First-principles data

crystal  symmetry  system  functional  remark  result
Fe2CoPd3Ni2  R3m  at 1.5 GPa  DFT (PBEsol)  -  net spin moment 1.19 μB per atom
Cu4 Hg5 Mn1  P4/mmm  -  DFT (r2SCAN)  -  net spin moment 0.41 μB per atom
Zr4C2PSe  P-6m2  on the lattice of Ti4C2PSe  MACE-MPA-0 (machine-learned potential)  -  bulk modulus K 408 GPa
Ca3 Cl2 Fe2 O5  I4/mmm  -  mBEEF  -  electronic density of states near the Fermi level (within about 0.4 eV) 0.195 states/eV per atom; DOS spin polarization near EF -59.75 %; highest spin magnetic moment among all atomic sites 3.990 μB
C1 Cu1 N1 O1  P21/m  (001) biaxial strain, ε = -1.5%  PET-OMat-S+D3(BJ) (machine-learned potential)  -  average volume per atom 13.2 Å³ per atom
As3 Be4 Rb1  P4/mmm  keeping the CsBe4As3 lattice  PBE0-1/3  -  calculated minimum direct energy gap 2.576 eV
Co2 Pt1 Si2 Ti1  P-4m2  keeping the Co2PtNiSi2 lattice  DFT (r2SCAN)  -  calculated E_gap 0.00 eV
O6 Ru2 V1  Cmmm  -  SevenNet-l3i5 (machine-learned potential)  doubtful: it relaxed to a cell whose proportions differ from the given one's by over 8%  bulk modulus K 175 GPa
C2 Ti1 Zr2  Immm  (001) biaxial strain, ε = +1%  HSE12  -  calculated E_gap 0.00 eV
C1 Hf3 N2 Zr1  R3m  -  DFT (PBEsol)  doubtful: the cell's symmetry or starting geometry may have kept it from a lower structure  electronic density of states near the Fermi level (within about 0.2 eV) 0.552 states/eV per atom
WMo6  C2/m  -  PET-OMAD-S (machine-learned potential)  -  E_f 0.00 eV/atom
ZrIrGa5  P4/mmm  -  DFT (PBEsol)  -  average volume per atom 16.8 Å³ per atom